An unsupported (100) film with a thickness of 1.79 nm, made of Cu [Fm-3m] (10 atomic layers) was studied in RPBE on rescaled r2SCAN geometries (remark: not checked against measurements), where its excess energy with respect to bulk at 0 K equals 0.102 eV atom⁻¹ and its effective surface energy γ_eff at 0 K (excess energy per nominal area) equals 1.22 J/m2.
Within r2SCAN, a free-standing [110] NW (diameter 0.8 nm) of RuAl [Pm-3m] (16 atoms per repeat, as Al8Ru8) (remark: not checked against measurements; magnetic here, unlike the bulk, perhaps spuriously) is found to have an excess energy with respect to bulk at 0 K of 1.155 eV atom⁻¹ and an effective surface energy γ_eff at 0 K (excess energy per nominal area) of 2.79 J/m2.
Within r2SCAN, a free-standing [010] NW (diameter 0.57 nm) of TiSi2 [Fddd] (with a the shortest axis and c the longest, 15 atoms per repeat, as Ti5Si10) (remark: not checked against measurements; partly reconstructed from the ideal cut) is found to have an excess energy with respect to bulk at 0 K of 1.091 eV atom⁻¹ and an effective surface energy γ_eff at 0 K (excess energy per nominal area) of 1.78 J/m2.
An unsupported (110) film with a thickness of 1.72 nm, made of PtAl [P2_13] (30 atomic layers, both faces Al-terminated and cut 0.65 Å above the next Al/Pt layer) was studied in RPBE on rescaled r2SCAN geometries (remark: not checked against measurements), where its excess energy with respect to bulk at 0 K equals 0.171 eV atom⁻¹ and its effective surface energy γ_eff at 0 K (excess energy per nominal area) equals 1.59 J/m2.